Simulation summary

compound  symmetry  case  theory  change in total supercell magnetisation on introducing a vacancy [Bohr magnetons]
KNPt  P4₂/mmc, #131  neutral vacant nitrogen site (Va_N)  r²SCAN  2.88
YSc2N3  P-3m1  neutral N vacancy  r²SCAN  0.00